{"compound": "a Ga vacancy near the interface of SiO2 on the polar faces of GaN", "system": "3.3 Å into the GaN from interface 1, the Ga face, (0001), of GaN against SiO2, at a site bonded to 4 N", "method": "HISS", "remark": "one site in one model; the defect moves or rebonds away from this site; the same calculation in HSE06 missed its lab check", "E_t − E_v (+3/+2), GaN [eV]": 1.08, "E_t − E_v (+2/0), GaN [eV]": 0.88}
{"compound": "amorphous In-Ga-Zn oxide (In:Ga:Zn = 1:3:2)", "system": "O atom (bonded to 1 In, 1 Ga and 2 Zn; 2.93 Å from the defect) at an O vacancy holding two H (charge 0; as two H on metals; the missing O was bonded to 2 Ga and 2 Zn; nearest metals Zn at 1.9 Å, Ga at 2.0 Å, Ga at 2.1 Å, Zn at 2.4 Å and Zn at 3.4 Å)", "method": "LAK on r2SCAN geometries", "remark": "such values missed their lab check; a learned potential made the glass", "¹⁷O NMR quadrupolar coupling parameter C_Q [MHz]": 3.96}
{"compound": "C-type Y2O3", "system": "aluminum at the yttrium position complexed with the oxygen self-interstitial, +2 charge state, on the yttrium site with 6 oxygen neighbors between 2.25 and 2.33 Å", "method": "r²SCAN", "net Bader charge of one oxygen atom located 1.0 Å from the centre of the defect [e]": -0.29, "average Bader charge of 2 O atoms 2.0 Å from the defect center [e]": -0.71, "net Bader charge of one oxygen atom located 2.1 Å from the centre of the defect [e]": -1.51, "average Bader charge of 3 O atoms 2.3 Å from the defect center [e]": -1.55, "average Bader charge of 2 Y atoms 3.5 Å from the defect center [e]": 2.21, "average Bader charge of 2 Y atoms 3.6 Å from the defect center [e]": 2.20}
{"compound": "c-BP", "system": "interstitial titanium, charge state +1, 3 unpaired electrons, free-carrier scattering neglected", "method": "PBEsol (partly with r2SCAN force constants) + T-matrix and Boltzmann transport", "remark": "the same calculation in r2SCAN missed its lab check on dopants that give free carriers; leaves out scattering by the defect's spin or reorientation", "lattice contribution to the thermal conductivity at 300 K with 1 × 10¹⁷ defects per cm³ [W m-1 K-1]": 494, "lattice component of the thermal conductivity at 300 K with 1 × 10¹⁸ defects per cm³ [W m-1 K-1]": 481, "phonon contribution to the thermal conductivity at 300 K with 1 × 10¹⁹ defects per cm³ [W m-1 K-1]": 392, "lattice thermal conductivity at 300 K for a defect concentration of 1 × 10²⁰ cm⁻³ [W m-1 K-1]": 191, "κ_L at 300 K with 1 × 10²¹ defects/cm³ [W m-1 K-1]": 66.8}
{"compound": "unpassivated monoclinic WO3(001) surface", "system": "reaction InMe3 → InMe2* + Me* (dissociative adsorption), A = 1.08 nm² per surface cell", "method": "rev-vdW-DF2//r2SCAN+rVV10", "remark": "r2SCAN+rVV10 missed its lab check on barriers; a higher saddle may lie on the way; a lower path may exist; the saddle covers only a later part of the step", "activation energy from the start of the reaction path [eV]": 0.30, "transition-state energy relative to the separated reactants [eV]": -0.48, "overall energy barrier (largest rise from any state to a later one) [eV]": 0.30}
{"compound": "polar orthorhombic (Pca21) Hf0.5Zr0.5O2 with Er on 6.25% of the cation sites and compensating vacancies on 1.56% of the O sites", "system": "(111) film at +2% biaxial strain, one quasi-random Hf15Zr15Er2O63 cell, lowest unconstrained path found for polarization reversal in 32 formula units", "method": "HSE06 on r2SCAN+rVV10 geometries", "remark": "not checked against measurements", "ΔE_sw (switching barrier) [meV per formula unit]": 20.3}
{"compound": "ordered Ga0.875Al0.125As", "space_group": "F-43m", "system": "gadolinium at the gallium position, ordered alloy, 24g site, CN = 4 (As), mean bond 2.46 Å", "method": "DD-RSH-CAM", "only stable charge state [e]": 0.00}
{"compound": "reaction Ni(CO)* → Ni* + CO* on Ni/Si-terminated NiSi(010) (axes b < a < c)", "method": "harmonic transition-state theory on optB88-vdW//rev-vdW-DF2", "remark": "the same calculation in rev-vdW-DF2 missed its lab check on barriers; the surface itself rearranges; no saddle was found on the path", "log10(k_f/s⁻¹) at 200 °C": 7.9, "log10(k_f/s⁻¹) at 300 °C": 8.9, "log10(k_f/s⁻¹) at 400 °C": 9.6, "log10 of the reverse rate coefficient in s⁻¹ per surface site at 300 °C, for unit coverages of the reacting species": 12.9}